DFT results

| Formula | Case | Method | Remark | C_Q(⁶⁷Zn) [MHz] | Asymmetry parameter η of the electric field gradient tensor |
|---|---|---|---|---|---|
| amorphous InGaZnO4 | Zn atom (bonded to 5 O; to 4 O without the defect; 3.49 Å from the defect) at interstitial H (charge +1; as a hydroxyl; nearest metals Zn at 2.5 Å, Zn at 2.5 Å, In at 2.6 Å, Zn at 2.7 Å and Ga at 3.1 Å) | r2SCAN meta-GGA | such values missed their lab check; a learned potential made the glass; includes a lasting rearrangement of the glass | 22.7 | 0.23 |